DFT results

Co2GeMg2 (C2/m), substitutional arsenic impurity at the germanium site, 1/6 substitution / r²SCAN (remark: doubtful) / density of states within about 0.4 eV of the Fermi level 0.513 states/eV per atom / spin polarisation near the Fermi level 1.46 % / net spin moment of the cell 6.613 μB / largest spin moment on one atom 1.271 μB
CrPd4 (I4/m) / GGA-PBEsol (remark: not the ground state) / volume 14.3 Å³/atom
CoPtSi (F-43m), (110) facet, t_film = 9.6 Å / r²SCAN / computed band gap 0.00 eV
CoNiCu4 (P3m1), (11-20) surface, 7.5 Å film / HSE / magnetic moment 0.48 μB/atom
CdHgZn3Te5 (R3m) / HSE / volume 31.5 Å³/atom
CGaV2 (R3m) / TPSS / density of states within about 0.4 eV of the Fermi level 0.534 states/eV per atom
AlFeRuTa (F-43m), neutral iron on the tantalum site, 32 atoms/cell / GGA-PBEsol / net spin moment of the cell 3.075 μB / largest spin moment on one atom 2.658 μB
Mg4Hf3ZrRh4Ga4 (P-43m) / WC (remark: doubtful: it includes the strain energy of another functional's geometry) / energy of mixing from MgHfRhGa and MgZrRhGa in the F-43m structure -0.134 meV/atom